DFT results

| crystal | case | method | remark | result |
|---|---|---|---|---|
| freestanding ZrO2 membrane with (112) faces and 8 cation layers, derived from the tetragonal P42/nmc polymorph | orientation given for a 3.6 × 3.6 × 5.2 Å bulk cell, each surface with 1 NH in place of 1 O per 37 Å² | HSE06 on r²SCAN+rVV10 geometries | not checked against measurements; it may have no barrier to the lower form; sensitive to the arrangement of H; only metastable; the k-mesh can miss a band edge | ionisation energy I (mean of top and bottom faces) 6.15 eV; E_vac − E_CBM averaged over both faces 1.92 eV; calculated energy band gap (counting any surface states) 4.23 eV |
| a free-standing (110) film of 7 cation layers cut from rock salt (Fm-3m) MgO | bare | one-shot HSE06 on r²SCAN+rVV10 orbitals and geometries | this method missed its lab check; the k-mesh can miss a band edge | ionisation potential from the bulk valence band maximum averaged over the two faces 6.68 eV |
| m-HfO2 (110) slab in vacuum (P21/c, 7 cation layers) | bare surfaces | one-shot HSE06 on r²SCAN+rVV10 orbitals and geometries | this method missed its lab check; the k-mesh can miss a band edge | ionization energy from the bulk VBM at the surface with the higher vacuum level 7.00 eV; ionization energy from the bulk VBM at the surface with the lower vacuum level 6.95 eV |
| m-Hf0.5Zr0.5O2 (-111) slab in vacuum (P21/c, 5 cation layers) | alternating Hf/Zr layers, coverage of 3 H2O per 44 Å² surface cell on each side | r²SCAN+rVV10 | not checked against measurements; sensitive to the arrangement of H; the k-mesh can miss a band edge | ionisation energy I (mean of top and bottom faces) 6.16 eV; E_vac − E_CBM averaged over both faces 1.81 eV; calculated energy band gap (counting any surface states) 4.36 eV |
| a free-standing (110) film of 8 cation layers cut from rutile (P42/mnm) TiO2 | bare | one-shot HSE06 on r²SCAN+rVV10 orbitals and geometries | not checked against measurements; the k-mesh can miss a band edge | ionisation energy I (mean of top and bottom faces) 8.27 eV |